Calculated properties

compound  symmetry  system  method  density of states within about 0.2 eV of the Fermi level [states/eV per atom]
anti-CdI2-type Ti2O  P-3m1  (10-10) surface, 7.7 Å film  DFT-PBE  1.467